{"formula": "beta-gallium oxide hydroxide", "xc": "HSE06", "least vertical distance from the electrons' band to the next, near its edge, in HSE06, up to 5 eV [eV]": 4.50}
{"formula": "KNa2CaFe2(PO4)3", "sg": "C2/c", "xc": "r2SCAN+U", "lowest optical vibration [cm⁻¹]": 41}
{"formula": "Mg2VN2", "sg": "P-3m1", "xc": "r²SCAN", "density [g/cm³]": 3.62, "energy above competing phases [meV/atom]": 140, "cohesive energy [eV/atom]": 4.41, "states at Fermi level [per eV per atom]": 0.29}
{"formula": "Hf2B2N", "sg": "R-3m, #166", "xc": "r²SCAN", "net moment [μB/atom]": 0.00}